Computed values

## RuMgO4 (space group No. 30)
DFT-LDA results
formation energy from the elements: -1.84 eV atom⁻¹

## CuMnCo2Sc2Ge4 (space group No. 21)
r2SCAN meta-GGA results
formation energy from the elements: -0.43 eV atom⁻¹

## Ni2La2SiP (space group No. 187)
DFT (PBEsol) results
isotropic Poisson ratio (VRH): 0.330
polycrystalline P-wave velocity: 5.011 km s⁻¹
aggregate shear-wave velocity VS: 2.524 km s⁻¹
elastic Debye temperature θD: 314.7 K

## Au6NbTa2 (space group No. 166)
BEEF-vdW results
formation energy from the elements: 0.02 eV atom⁻¹